Computed values

1. thermal atomic layer deposition of NiSi on NiSi(010) (Ni/Si-terminated, axes b < a < c), first dose Ni(PF$_3$)$_4$, second dose Si$_2$H$_6$, doses: 10 Pa for 2 s then 100 Pa for 10 s, with 5 s purges: a mean-field microkinetic model on r2SCAN+rVV10//rev-vdW-DF2 (worse than guessing on published processes) (remark: this model missed its lab check; no growth of NiSi; that may be false, as this functional puts deposition too far uphill) net Ni growth per cycle at 100 °C 0.00 atoms/nm², net Si growth per cycle at 100 °C 0.00 atoms/nm², net Ni growth per cycle at 200 °C 0.00 atoms/nm², net Si growth per cycle at 200 °C 0.00 atoms/nm², net Ni growth per cycle at 300 °C 0.00 atoms/nm², net Si growth per cycle at 300 °C 0.00 atoms/nm²
2. thermal ALD of Ni on Ni(111) from Ni(acac)2, then H2O, doses: 10 Pa for 2 s then 100 Pa for 10 s, with 5 s purges, acac: acetylacetonate: a mean-field microkinetic model on optB88-vdW//rev-vdW-DF2 (worse than guessing on published processes) (remark: this model missed its lab check; the model has no sink for the precursor's carbon, so any that stays limits growth; no growth of Ni, with solid C favoured; that may be false, as this functional puts deposition too far uphill) net Ni growth per cycle at 100 °C 0.00 atoms/nm²